With a mean-field microkinetic model on RPBE//rev-vdW-DF2 (worse than guessing on published processes), we obtain for ABC-type thermal Ru ALD on Ru(0001) (A = RuCp(CO)2Me, B = HI, C = H2) (doses: 10 Pa for 2 s then 100 Pa for 10 s then 100 Pa for 10 s, with 5 s purges) (remark: this model missed its lab check; the model has no sink for the precursor's carbon, so any that stays limits growth; no growth of Ru, with solid C favoured; that may be false, as this functional puts deposition too far uphill; not yet steady) a net Ru GPC at 100 °C of 0.011 atoms/nm² and a net Ru GPC at 200 °C of 0.00 atoms/nm².